1. Mg6Ag3Ga (P21/m): r2SCAN meta-GGA states at the Fermi level per eV per atom of its element (Ag 4d) 0.024, states at the Fermi level per eV per atom of its element (Ga 4s) 0.077, states at the Fermi level per eV per atom of its element (Ga 4p) 0.51
2. La₂PdSn₂ (C2/m, No. 12), Mössbauer hyperfine parameters of 119Sn: r2SCAN meta-GGA mean isomer shift against CaSnO3 or SnO2 1.87 mm/s
3. GaSnO₂ (R3̄m, No. 166): r2SCAN meta-GGA interband ε2 (0.5 eV) 13, interband ε2 (0.75 eV) 5.0, interband ε2 (1 eV) 2.0, interband ε2 (1.25 eV) 1.2, interband ε2 (1.5 eV) 1.0, interband ε2 (2 eV) 0.59
4. CaYMg₁₄ (P6̄m2, No. 187): r2SCAN meta-GGA states at the Fermi level per eV per atom of its element (Ca 3d) 0.68, states at the Fermi level per eV per atom of its element (Y 4d) 1.50
5. half-Heusler HfRhSb (F4̄3m, No. 216): r2SCAN meta-GGA bulk modulus 155 GPa
6. VWSb (I4/mmm): r2SCAN+rVV10 nearest neighbours (V–W) 2.64 Å, nearest neighbours (V–Sb) 2.81 Å
7. LaMn2Al10 (Cmcm): r2SCAN meta-GGA shear modulus 61.8 GPa, Young's modulus 149 GPa, Poisson ratio 0.21, density 3.97 g/cm³, hydrostatic bulk modulus 85.6 GPa, universal anisotropy index 0.14
8. Cs₂PdAs₂ (Cmcm, No. 63): r2SCAN+rVV10 shifted to the HSE06 gap refractive index at long wavelengths 2.73, electronic permittivity 7.45, refractive index at 589 nm 4.08, birefringence at long wavelengths 0.274, birefringence at 589 nm 1.750, onset of direct absorption at 1 per μm 2.01 eV
9. ZnFe₂Cl₈ (C2/m, No. 12): r2SCAN+U+rVV10 distance to the next valence band of its spin 0.01 eV
10. C₁₄H₁₃N₅OZn (P1̄, No. 2): r2SCAN+rVV10 nearest neighbours (C–H) 1.08 Å, nearest neighbours (N–N) 1.15 Å, nearest neighbours (C–N) 1.28 Å, nearest neighbours (C–O) 1.32 Å, nearest neighbours (C–C) 1.38 Å, nearest neighbours (Zn–N) 2.08 Å
11. BaZn9Al4 (I4/mcm): r2SCAN meta-GGA field gradient Vzz (Ba) -0.96 ×10²¹ V/m², field gradient's asymmetry (Ba) 0.00, quadrupole coupling size (Ba) 5.46 MHz, highest NQR line (Ba) 2.73 MHz, field gradient Vzz (Al) -0.50 ×10²¹ V/m², field gradient's asymmetry (Al) 0.18
12. MgPtSbO₆ (P3̄1c, No. 163): r2SCAN meta-GGA sizes of spin moments (with spin-orbit coupling, Pt) 0.16 μB, net spin moment (with spin-orbit coupling) 0.68 μB per formula unit
13. HfTiMoPd (P4mm, No. 99): r2SCAN meta-GGA shear modulus 55.2 GPa, Young's modulus 149 GPa, Poisson ratio 0.35, density 10.5 g/cm³, hydrostatic bulk modulus 167 GPa, universal anisotropy index 0.35
14. Pd3Au12In (P4/mmm): r2SCAN meta-GGA volume 17.2 Å³/atom
15. ErNiGa₄ (Cmcm, No. 63): r2SCAN meta-GGA absorption of a small sphere in water (400 to 700 nm) 12 μm²/μm³, absorption of a small sphere in water (700 to 1350 nm) 4.0 μm²/μm³
16. HfAsSe (Immm, No. 71): HSE06 hybrid DFT calculated band gap with spin-orbit coupling 0.00 eV
17. Ni₇Si₂P₅ (Pbcn, No. 60): r2SCAN meta-GGA field gradient Vzz (Si) -4.50 ×10²¹ V/m², field gradient's asymmetry (Si) 0.83
18. NaCrPuO₆ (P2₁/c, No. 14): r2SCAN shifted to the HSE06 gap refractive index at 589 nm (at 38° from c) 1.91, refractive index at 589 nm (along b) 2.10, refractive index at 589 nm (at 45° from a) 2.20
19. VAt₂Cl (Cmcm, No. 63): HSE06 hybrid DFT calculated least direct gap 0.78 eV
20. Nb₄Zn (Fmmm, No. 69): r2SCAN meta-GGA electrons per atom (filled shells, Nb 4d) 4.3, band centre from the Fermi level (filled shells, Nb 4d) -1.76 eV, electrons per atom (filled shells, Zn 3d) 9.9, band centre from the Fermi level (filled shells, Zn 3d) -7.34 eV
21. Na2HfS3 (C2/m): r2SCAN meta-GGA mean electron effective mass 0.77 m_e
22. Ca₂CeMoO₆ (P2₁/c, No. 14): r2SCAN+U magnetisation 0.17 T
23. C9H10NO9Sm (P-1): r2SCAN+rVV10 electron mass within layers 28 m_e, electron density of states mass 10 m_e, effective density of conduction states at 300 K 8.4e+20 per cm³, distance to the next conduction band 0.00 eV, hole density of states mass 19 m_e, effective density of valence states at 300 K 2.1e+21 per cm³
24. Ba(SeH)I (C2/m): r2SCAN+rVV10 formation energy -1.36 eV/atom
25. Ag₂CdSiTe₃Se (Cm, No. 8): r2SCAN+rVV10 electrons per atom (filled shells, Ag 4d) 9.9, band centre from the valence band top (filled shells, Ag 4d) -3.88 eV, electrons per atom (filled shells, Cd 4d) 10, band centre from the valence band top (filled shells, Cd 4d) -8.86 eV, electrons per atom (filled shells, Si 3p) 2.4, electrons per atom (filled shells, Te 5s) 1.8
26. CaY₂BiO₆ (R3, No. 146): HSE06 hybrid DFT sizes of the largest moments within atomic spheres (O) 0.18 μB, sizes of the largest moments within atomic spheres (Bi) 0.12 μB
27. ScTiRh₂ (P4/mmm, No. 123): r2SCAN meta-GGA plasma frequency 4.64 eV, rms Fermi velocity 4.31 ×10⁵ m/s, resistivity times mean free path 10.4 ×10⁻¹⁶ Ω m², lowest plasma frequency 3.84 eV, highest plasma frequency 5.94 eV, resistivity times mean free path along best axis 6.70 ×10⁻¹⁶ Ω m²
28. CaIn₃Bi₄ (C2/m, No. 12): r2SCAN+rVV10 colour CIELAB (L*) 88, colour CIELAB (a*) 0.00, colour CIELAB (b*) 0.00, colour CIELAB (C*) 1
29. Fr₂KDyCl₆ (Fm3̄m, No. 225): r2SCAN+rVV10 nearest neighbours (Dy–Cl) 2.61 Å, nearest neighbours (K–Cl) 2.94 Å, nearest neighbours (Fr–Cl) 3.93 Å
30. KBaFeF6 (P312): r2SCAN+U calculated least direct gap 4.12 eV
31. MnZn₅ (Cmmm, No. 65): r2SCAN meta-GGA mean Bader basin volume (Mn) 12.8 Å³, mean Bader basin volume (Zn) 14.2 Å³
32. MgCoP (P4/nmm, No. 129): r2SCAN meta-GGA mean Bader basin volume (Mg) 5.8 Å³, mean Bader basin volume (Co) 11.9 Å³, mean Bader basin volume (P) 23.7 Å³